First-principles data

r²SCAN gives tetragonal Li2LaAcF8 (lithium lanthanum actinium fluoride) (space group I-4, tetragonal) a dNN(Li–F) of 1.89 angstrom, a dNN(La–F) of 2.40 angstrom and a dNN(Ac–F) of 2.48 angstrom.